Computed values

[r²SCAN] Y4Rh3Au (space group P4/mmm): modulus of rigidity = 26.1 GPa, E-modulus = 72.6 GPa, A_U = 0.89
[r2SCAN+rVV10] CaLa2SnO (space group P4/mmm): modulus of rigidity = 34.8 GPa, E-modulus = 89.5 GPa, Poisson's ratio (μ) = 0.29, modulus of hydrostatic compression = 70.1 GPa, A_U = 0.70
[r²SCAN] Sr2PdCu4Sb3 (space group P-4m2): modulus of rigidity = 20.7 GPa, E-modulus = 56.9 GPa, Poisson's ratio (μ) = 0.37, A_U = 1.4
[r²SCAN] Co3PdN (space group Pm-3m): modulus of rigidity = 75.1 GPa, E-modulus = 201 GPa, A_U = 0.61
[r2SCAN+rVV10] Sn2Ge4Te7 (space group R-3m): modulus of rigidity = 14.6 GPa, E-modulus = 38.5 GPa, Poisson's ratio (μ) = 0.32, A_U = 1.3
[r²SCAN] Ca6Al2NF (space group Fm-3m): modulus of rigidity = 23.4 GPa, E-modulus = 60.0 GPa, Poisson's ratio (μ) = 0.28, A_U = 3.0
[r²SCAN] full-Heusler Mn2TiAl: modulus of rigidity = 81.9 GPa, E-modulus = 193 GPa, Poisson's ratio (μ) = 0.18, modulus of hydrostatic compression = 101 GPa, A_U = 0.65
[r²SCAN] V3CrMn (space group Cmcm): modulus of rigidity = 69.9 GPa, E-modulus = 179 GPa, A_U = 1.2
[r²SCAN] V2CrPd (space group P4/mmm): modulus of rigidity = 48.8 GPa, E-modulus = 132 GPa, A_U = 0.27
[r²SCAN] Ti6Co7Ga16 (space group I4/mmm): modulus of rigidity = 69.0 GPa, E-modulus = 177 GPa, Poisson's ratio (μ) = 0.28, modulus of hydrostatic compression = 135 GPa, A_U = 1.1
[r2SCAN+U] Ni2P5O16 (space group P2/c): modulus of rigidity = 33.6 GPa, E-modulus = 81.1 GPa, Poisson's ratio (μ) = 0.20, A_U = 0.66
[r²SCAN] La6RuRhIn2 (space group R-3): modulus of rigidity = 17.2 GPa, E-modulus = 46.2 GPa, A_U = 0.19